Calculated properties

* alpha-calcium fluoride(111), 15.9 Å film: WC VBM depth below vacuum 8.07 eV; vs measured: CaF2 (Fm-3m): ionisation energy = 11.96 eV (printed as work function, Fermi energy plus half the gap)
* Y2O3 (R-3c), (0001) surface, 10.0 Å film: DFT (LDA) VBM depth below vacuum 3.91 eV
* monoclinic Bi2Sb2Te5Se(010) (Cm, No. 8), 8.6 Å film: DFT (PBE) VBM depth below vacuum 4.95 eV
* monoclinic Te5Se(100) (C2, No. 5), 17.6 Å film: DFT (LDA) VBM depth below vacuum 5.13 eV
* trigonal InAl2P2As(11-20) (P3m1, No. 156), 8.0 Å film: DFT (PBEsol) VBM depth below vacuum 5.50 eV
* Na2BrCl (P4/mmm), (110) surface, 5.8 Å film: PBE+D3 VBM depth below vacuum 6.85 eV
* orthorhombic Na2La2Sb2O(100) (Imm2, No. 44), 4.7 Å film: DFT (PBE) VBM depth below vacuum 3.24 eV
* trigonal ordered Al0.5Ga0.5N(11-20) (P3m1, No. 156), 9.4 Å film: DFT (PBEsol) VBM depth below vacuum 5.87 eV
* 4H-germanium(0001) (P6_3/mmc, No. 194), 13.3 Å film, hydrogen-capped: HSEsol VBM depth below vacuum 4.78 eV
* rhombohedral BiSbTe3 (R3m, No. 160), ultrathin sheet, 2 layers: PBE+D3 (remark: doubtful) VBM depth below vacuum 4.77 eV
* 4H-tin disulfide (P6_3mc, No. 186), ultrathin sheet, 3 layers: r2SCAN+D3(BJ) VBM depth below vacuum 6.98 eV; vs measured: SnS2 (P-3m1): ionisation energy = 6.44 eV (single crystal, 300 K, slight surface contamination, possible band bending, XPS)
* B1 sodium bromide(001), 6.0 Å film: LDA+SOC VBM depth below vacuum 6.58 eV
* monoclinic GaAl3PAs3(010) (Cm, No. 8), 6.0 Å film: PBEsol+D3(BJ) VBM depth below vacuum 5.31 eV
* tetragonal ordered Hf0.5Zr0.5O2(110) (I4_1/a, No. 88), 3.6 Å film: HSE06@PBE VBM depth below vacuum 7.26 eV
* 2H-silicon carbide(11-20) (P6_3mc, No. 186), 4.6 Å film, hydrogen-capped: PBE+D3 VBM depth below vacuum 5.50 eV
* chalcopyrite cadmium tin phosphide(110), 8.3 Å film: WC VBM depth below vacuum 5.25 eV